Task: estimate the Boltzmann equation in r2SCAN+U result for Gd3CuO6 in P-1 (temperature: 300) (remark: without scattering by spins).
Answer: κ_l,avg at T = 300 K from r²SCAN+U 3.65 W m⁻¹ K⁻¹, lattice thermal conductivity along the least conductive direction at 300 K (BTE, r2SCAN+U) 3.06 W m⁻¹ K⁻¹ and r2SCAN+U Boltzmann-transport phonon thermal conductivity anisotropy factor (highest/lowest direction) at T = 300 K 1.32